Simulation summary

According to optPBE-vdW, monoclinic Li3LaAg2Au2 [C2/m, #12] has a density of states N(E) averaged over approximately E_F ± 0.4 eV of 0.409 states/eV per atom.